First-principles data

formula; space group; case; functional; remark; result
LaPtGe; I41md; r2SCAN structure; DFT (r2SCAN); -; average Fermi velocity 4.18 ×10⁵ m/s
gas-phase protolysis CoCp2 + HI → CoCpI + CpH; -; -; r²SCAN-D4//ωB97X-D3(BJ); the same calculation in ωB97M-V missed its lab check on activation energies; enthalpy change from separated reactants to the quartet-path TS at 298 K 84.3 kJ mol⁻¹
bare W(110); -; "bis(tert-butylimido)bis(dimethylamido)molybdenum adsorbed on a full inhibitor layer of pyridine (bound by pyridine → C5H4N* + ½ H2; 4.7 per nm²), 1.48 nm² cell"; optB88-vdW//r²SCAN+rVV10; not checked against measurements; energy change on adsorption of the intact molecule (negative if bound) -0.97 eV
amorphous oxide of In and Ga in the atomic ratio 1:5; -; In atom (bonded to 5 O at 2.08 to 2.26 Å), non-defective cell, melt-quench realization 2; DFT (r2SCAN); "such values missed their lab check, which had only other elements; a learned potential made the glass"; "¹¹⁵In NQCC (C_Q) 237 MHz; asymmetry η_Q of the quadrupole coupling tensor 0.42"